Crystal, Space group, System, Functional, Remark, Result
Mg₂SrP₂(11-20), #164, film thickness 12.8 Å, LAK, -, conduction band minimum below the vacuum level 2.35 eV
Mo₄Nb(100), #87, film thickness 3.5 Å, r²SCAN, -, work function Φ 4.25 eV
In₄LaSr₂Ba, #139, -, r²SCAN, -, calculated E_g 0.00 eV
Ru₅Y₆Mg(001), #71, film thickness 7.2 Å, GGA-PBEsol, -, work function Φ 3.70 eV
face-centered cubic Ni, -, "substitutional antimony (Sb_Ni), 1 out of 27", r²SCAN, doubtful, energy of substitution 0.25 eV
ZnCdMg₂O₄(010), #8, film thickness 8.3 Å, HSE, -, calculated E_g 3.11 eV
NbVC, Pnma, -, SevenNet-l3i5 (machine-learned potential), -, formation energy -0.42 eV atom⁻¹
AlCo₂Ir(110), #123, film thickness 3.7 Å, r²SCAN, -, net magnetic moment μ 1.15 Bohr magnetons per atom
Hf2CSi, P63/mmc, "neutral Hf interstitial, 32-atom cell", HSE, -, average DOS within approximately ±0.4 eV of the Fermi level 0.318 states/eV per atom
PdMnO₄, #2, -, GGA-PBEsol, -, max. atomic spin moment m_s 2.258 μB
Ni₃Fe₂Mn(010), #38, film thickness 3.4 Å, HISS, -, net magnetic moment μ 2.33 Bohr magnetons per atom
Ag₂Pt₃(10-11), #164, film thickness 9.4 Å, GGA-PBEsol, -, average DOS within approximately ±0.2 eV of the Fermi level 0.869 states/eV per atom